First-principles data

Calculations on the aqueous [BF4]⁻ ion (singlet with a tetrahedral ligand arrangement) with B3LYP-D4/C-PCM with no outer waters yield a B–F bond distance of 1.411 Å.